Crystal	Space group	Theory	Result	expt.
SrZrPd2	P4/mmm	MS0	formation energy -0.64 eV per atom	-
SrCu4Ag	R3m	r2SCAN+SOC	electronic DOS in a window of about ±0.4 eV centered on the Fermi energy 0.386 states/eV per atom	-
stannous iodide (SnI2)	R-3m	evGW0@r2SCAN	calculated energy gap 2.72 eV	SnI2 (C2/m): band gap 2.4 eV
NaMgLaAg	F-43m	N12-SX	electronic DOS in a window of about ±0.2 eV centered on the Fermi energy 0.826 states/eV per atom; average Fermi velocity 4.252 10⁵ m/s	-
Pd5Mg	Cmmm	r²SCAN	formation energy -0.34 eV per atom	-
Cs2Ca2AsP	P4mm	PBEsol	V/N 34.7 A^3/atom	-
Mn2Mo	I4/mmm	PET-OMat-S (machine-learned potential)	G_VRH 54.50 GPa; Young's modulus E in the Hill approximation 147.3 GPa; elastic constant C11 206.2 GPa; elastic constant C12 151.6 GPa; elastic constant C13 127.5 GPa; elastic constant C33 261.3 GPa	-
SnZr2Se3S3	P1	rVV10	bulk modulus B_0 33 GPa	-
Au2HgSiS4	I-42m	PET-OMat-S (machine-learned potential)	minimum optical phonon frequency ω_min at the Γ point (imaginary modes negative) -28.19 1/cm	-
Ni4ZnAl3	P4/mmm	LDA	calculated energy gap 0.00 eV	-
LaYSc2Au4Al4	C2/m	PBEsol	calculated energy gap 0.00 eV	-
Sc2AuIn	P4/mmm	HSE06	electronic DOS in a window of about ±0.2 eV centered on the Fermi energy 0.394 states/eV per atom	-